First-principles data

r2SCAN on r2SCAN+rVV10 geometries predicts that a C atom (in a molecule with no bond to the surface; bonded to 2 H, C and P) of intact adsorbed BuPO3H2 on OH-terminated amorphous SiO2 (4.1 OH nm⁻²) (coverage 0.69 per nm²) (remark: one small patch, and a learned potential made the glass; the surface is metastable, as it has a lower form) has a Bader atomic charge q(C) in the electronic ground state of -0.61 e, a Q_Bader of C (final state, incl. core-hole charge) of -1.41 e and an increase in the adsorbate's Bader electron population with the core hole (an overestimate of the charge transfer) of 0.07. r2SCAN meta-GGA gives a free-standing 1.65 nm diameter [10-10] nanowire of Os (P63/mmc) (72 atoms per repeat) (remark: this method missed its lab check on elements' work functions) a Φ of 4.92 eV. HSE06 hybrid DFT predicts that V(In)–V(O) in bixbyite indium oxide (charge 0, spin 1/2, on the In site with 6 O at a mean 2.19 Å, about C1 symmetry, nucleus: In with 6 O at 2.13 to 2.24 Å, 4.74 Å from the atom with the most spin) (remark: this charge is never the stable one) has an e²Qq/h of ¹¹⁵In of -88.5 MHz, a nuclear quadrupole coupling asymmetry η of 0.48, a local spin population from Voronoi analysis of 0.001 electrons, a PAW-sphere s spin population of the atom of -0.001 electrons and a N_d↑ − N_d↓ in the atom's PAW sphere of 0.001 electrons. GGA-PBEsol predicts that a V(Zr) center in Zr4Al3 (P6/mmm) (remark: the same calculation in r2SCAN missed its lab check on diffusion in compounds) has an effective formation energy at 300 °C and exact stoichiometry of 2.25 eV. LAK with a full core hole on r2SCAN geometries predicts that an O atom (neighbours Zn at 1.97 Å (which has 5 O), Zn at 2.02 Å (4 O), In at 2.15 Å (5 O), In at 2.23 Å (6 O)) in amorphous InGaZnO4 of low density (4.75 g/cm³) (defect-free, quenched sample 2, 1 eV broadening, energy scale calibrated to ZnO's measured peak) (remark: such values missed their lab check; a learned potential made the glass) has a photon energy at which the O K-edge absorption cross section first reaches 0.25 Mb of 531.30 eV, an O K-edge XAS intensity-weighted average energy (IWAE, 528–548 eV) of 538.41 eV, an energy position of peak 1 of 3 in the O K-edge X-ray absorption near-edge structure of 533.6 eV, a photon energy of O K-edge absorption peak 2 of 3 of 537.2 eV and an O K-edge XANES peak position (peak 3 of 3) of 540.5 eV. r2SCAN+rVV10 gives wurtzite AlN with Cr on 41.7% of the cation sites (stress-free, one quasi-random Al28Cr20N48 cell) (remark: not checked against measurements; an electronic state is unsure) an a-axis lattice parameter of 3.199 Å and a cell length c of 4.837 Å. r2SCAN+rVV10 predicts that the reaction SiH3CH3(g) → SiH2CH3* + H* (dissociative adsorption) at the two atoms of one dimer (bare Si and bare Si) on clean Si(001)-2×1, strained by −1.5% in its plane (2.29 nm² cell) (remark: not checked against measurements) has an adsorption energy before reaction (negative if bound) of -0.58 eV and an E(product) − E(separated reactants) of -2.32 eV. ωB97M(2) with measured sublimation enthalpies predicts that the reaction Ru(cymene)(tmm)(g) + 28 N2O(g) → Ru(s) + 14 CO2(g) + 10 H2(g) + 28 N2(g) (cymene: p-cymene, tmm: trimethylenemethane) (remark: the same calculation in ωB97M-V missed its lab check) has a Δ_rH(298 K) of -82.03 eV. r2SCAN meta-GGA predicts that an O atom (bonded to 2 In and 2 Zn; 2.46 Å from the defect) (the lower in shift of 2 such) at interstitial H (charge -1; as H on metal; nearest metals In at 1.8 Å, Zn at 1.8 Å, In at 2.8 Å, Zn at 2.8 Å and Zn at 3.0 Å) in amorphous In-Ga-Zn oxide (In:Ga:Zn = 3:1:2) (remark: not checked against measurements; a learned potential made the glass; usually not the lowest form at this charge; includes a lasting rearrangement of the glass; without the cell's charged background, about 0.2 eV higher per unit of positive charge; with the core hole its sign may differ) has an initial-state O 1s core-level binding energy shift relative to the O average in the defect-free film of -0.32 eV and a ΔE_B(O 1s, initial state) with respect to the same site in the defect-free cell of -0.27 eV. r2SCAN+rVV10 predicts that the reaction O-H* + Hf(MeCp)2Me2 → O-Hf(MeCp)2Me* + CH4 (Hf(MeCp)2Me2 = dimethylbis(methylcyclopentadienyl)hafnium) on amorphous Al2O3 surface with an OH density of 7.2 nm⁻² (2.22 nm² cell) (remark: this method missed its lab check on barriers; one patch of a glass that a learned potential made; the slab has a lower form) has a ΔE_TS (vs. separated reactants) of -0.78 eV. scalar-relativistic r2SCAN predicts that the Kr–I pair (neutral atoms, isolated) (lowest electronic state found, classical scattering by the repulsive part of the potential, I striking Kr at rest, by laboratory energy) (remark: not checked against measurements) has a nuclear stopping cross section at 251 eV of 684 eV Å², a nuclear stopping cross section at 754 eV of 1240 eV Å², a nuclear stopping cross section at 2514 eV of 2220 eV Å² and a nuclear stopping cross section at 7543 eV of 3480 eV Å². HSE06 hybrid DFT predicts that La on Zr's site in monoclinic ZrO2 (P21/c) (in its lowest form at each charge) (remark: not checked against measurements) has a minimum eigenvalue of the elastic dipole tensor P(q = -1), electron chemical potential at the VBM (positive for a defect that expands the host) of 12.8 eV, an elastic dipole P_mid (intermediate eigenvalue, positive for outward expansion of the crystal), charge -1, E_F = VBM of 18.8 eV and a largest principal value of the elastic dipole tensor in charge state -1 with the Fermi level at the VBM (positive for lattice expansion) of 24.0 eV.